Relaxed structures from a DFT study of a free-standing (100) film of 6 cation layers cut from cubic (fluorite, Fm-3m) CeO2; at -2% biaxial strain, bare

They can include metastable forms, forms that only their symmetry keeps from distorting, and reference structures, such as a clean host or a free molecule. Many lattices were held, and may come from another functional. Learned potentials proposed many of the starting structures, and made any amorphous part.

A bulk crystal (CeO2), relaxed in r2SCAN+rVV10 with the lattice of the film's plane held:
{"group": "I4/mmm", "cell": {"a": 3.761, "c": 5.495}, "sites": [["Ce", "2a", 0, 0, 0], ["O", "4d", 0, 0.5, 0.25]]}

A film (12 Ce and 24 O atoms), relaxed in r2SCAN+rVV10:
36
Lattice="5.3183 0 0 0 5.3183 0 0 0 29.9" pbc="T T F"
O 1.333 1.352 6.992
O 3.993 4.011 6.992
Ce 0.009 0.014 8.041
Ce 2.669 2.673 8.041
O 3.999 1.343 9.228
O 1.34 4.002 9.228
O 1.341 1.343 9.615
O 4 4.002 9.615
Ce 2.67 0.013 10.821
Ce 0.011 2.672 10.821
O 3.999 1.343 12.107
O 1.34 4.002 12.107
O 1.34 1.343 12.286
O 3.999 4.002 12.286
Ce 0.01 0.013 13.575
Ce 2.67 2.672 13.575
O 3.999 1.343 14.887
O 1.34 4.002 14.887
O 1.34 1.343 15.013
O 3.999 4.002 15.013
Ce 2.67 0.014 16.325
Ce 0.011 2.674 16.325
O 4 1.344 17.614
O 1.341 4.003 17.614
O 1.341 1.345 17.793
O 4 4.004 17.793
Ce 0.013 0.016 19.08
Ce 2.672 2.675 19.08
O 4.003 1.347 20.285
O 1.343 4.007 20.285
O 1.344 1.347 20.672
O 4.003 4.006 20.672
Ce 2.675 0.019 21.859
Ce 0.016 2.678 21.859
O 4.01 1.348 22.908
O 1.351 4.007 22.908

A film (12 Ce and 24 O atoms), relaxed in r2SCAN+rVV10:
36
Lattice="5.3183 0 0 0 5.3183 0 0 0 29.9" pbc="T T F"
O 4.023 1.374 6.994
O 1.364 4.033 6.994
Ce 5.316 0.005 8.046
Ce 2.657 2.664 8.046
O 1.324 1.33 9.24
O 3.983 3.989 9.24
O 3.981 1.327 9.61
O 1.322 3.986 9.61
Ce 5.312 2.658 10.823
Ce 2.653 5.317 10.823
O 1.324 1.328 12.134
O 3.983 3.987 12.134
O 3.983 1.328 12.263
O 1.324 3.987 12.263
Ce 2.654 2.658 13.575
Ce 5.313 5.317 13.575
O 1.325 1.328 14.95
O 3.984 1.328 14.949
O 1.325 3.987 14.95
O 3.984 3.987 14.95
Ce 5.314 2.658 16.324
Ce 2.655 5.317 16.324
O 3.984 1.328 17.636
O 1.325 3.988 17.636
O 1.325 1.328 17.766
O 3.984 3.988 17.766
Ce 2.654 2.658 19.076
Ce 5.313 5.317 19.076
O 3.983 1.329 20.289
O 1.324 3.988 20.289
O 1.325 1.328 20.66
O 3.984 3.988 20.66
Ce 5.313 2.657 21.854
Ce 2.654 5.316 21.854
O 3.987 1.324 22.906
O 1.328 3.983 22.906

A film (12 Ce and 24 O atoms), relaxed in r2SCAN+rVV10:
36
Lattice="5.3183 0 0 0 5.3183 0 0 0 29.7" pbc="T T F"
O 1.332 1.317 6.99
O 3.991 3.976 6.989
Ce 2.657 2.652 8.04
Ce 5.317 5.311 8.04
O 3.987 1.324 9.23
O 1.328 3.983 9.231
O 1.328 1.324 9.61
O 3.987 3.983 9.608
Ce 5.317 2.654 10.819
Ce 2.66 5.313 10.819
O 3.989 1.325 12.116
O 1.329 3.984 12.119
O 1.329 1.325 12.274
O 3.989 3.984 12.27
Ce 2.657 2.655 13.573
Ce 0.002 5.313 13.573
O 3.988 1.324 14.909
O 1.33 3.984 14.923
O 1.33 1.325 14.987
O 3.989 3.984 14.971
Ce 5.307 2.653 16.322
Ce 2.671 5.312 16.322
O 1.335 1.32 17.73
O 3.995 1.327 17.664
O 1.325 3.979 17.703
O 3.983 3.986 17.691
Ce 2.625 2.65 19.073
Ce 0.036 5.307 19.074
O 3.907 1.288 20.351
O 4.074 3.948 20.36
O 1.282 1.332 20.544
O 1.381 3.992 20.528
Ce 5.133 2.495 21.813
Ce 2.841 5.155 21.81
O 4.716 0.612 22.711
O 3.254 3.27 22.71
